Simulation summary

| Compound | Space group | Theory | B0 [GPa] |
|---|---|---|---|
| CaV2Ru3 | P4/mmm | DFT-r2SCAN | 149 |
| Hf4 N5 Ti1 | R3̄m, No. 166 | DFT-r2SCAN | 278 |
| Ge1 Ni1 P1 | Pmn2₁, No. 31 | DFT-r2SCAN | 133 |
| Pt1 V3 Zr2 | P6₃/mmc, No. 194 | DFT-r2SCAN | 157 |